Calculated properties

We ran r2SCAN, with independent particles on the La-Rh-Ga compound LaRhGa2 (space group No. 65) and found that its k_film(193 nm) is 2.05, its film RI at 193 nm is 1.56 and its absorber thickness for OD = 3 at λ = 193 nm is 53 nm.

We ran r2SCANh on La(CN2)Cl (space group No. 11) (remark: without LO-TO splitting) and found that its ω_max(Γ) is 2078 cm^-1.

We ran r²SCAN on Cu2ZnSiSe3S (space group P1) and found that its calculated Eg is 1.32 eV.

When ZnAl10O16 (space group R3m) (temperature: 300, mass of: Zn, mass: 24.3) is calculated with Boltzmann equation in r2SCAN, with Zn's mass set to 24.3, the wave-like tunneling fraction of the lattice thermal conductivity at 300 K from the Boltzmann transport equation in r2SCAN with the mass of one element altered is 5.52 %, the four-phonon contribution to the total scattering rate of heat-carrying phonons at 300 K with one element's mass modified (BTE, r2SCAN) is 2.1 %, the phonon mean free path at 50% cumulative lattice thermal conductivity at 300 K (BTE, r2SCAN, one element's mass changed) is 105.7 nm, the r2SCAN phonon thermal conductivity in the a direction at 300 K from Boltzmann transport theory with one element's mass artificially altered is 27.85 W/(m·K), the r2SCAN lattice thermal conductivity κ_lat in the b direction at 300 K from the Boltzmann transport equation with one element's mass altered is 27.85 W/(m·K) and the phonon thermal conductivity in the c direction at 300 K from the BTE with r2SCAN force constants and one element assigned a different mass is 26.54 W/(m·K).